Computed values

We ran DFT-r2SCAN on interstitial H near the interface of amorphous SiO2 on amorphous InGaZnO4 (model 2) (amorphous SiO2 layer, 1.5 Å away from interface 1, bonded to 1 oxygen atom(s) when the charge is +1 and 1 when it is -1) (remark: one site in one model; shallow levels aren't counted; its depth differs with its charge) and found that its Fermi-level-independent charge state in the band gap of amorphous InGaZnO4 is 1 e. When the oxygen vacancy with 2 adjacent Hf replaced by 2 Y near the interface between amorphous HfO2 and amorphous InGaZnO4 (a-HfO2 side of interface 1, d = 0.0 Å) is calculated with DFT-HSE06 (remark: one site in one model; shallow levels aren't counted; a nearby site is lower; a lower state of another sort isn't counted; includes a wider rearrangement of the stack), the Fermi-level-independent charge state in the band gap of amorphous InGaZnO4 is 0.00 e. When interstitial H atom in the vicinity of the a-Al2O3/a-InGaZnO4 interface (1.7 Å inside a-InGaZnO4 from interface 2, coordinated by 1 O (q = +1) or 1 In (q = -1)) is calculated with DFT-HSE06 (remark: one site in one model; shallow levels aren't counted), the Fermi-level-independent charge state in the band gap of amorphous InGaZnO4 is 1 e.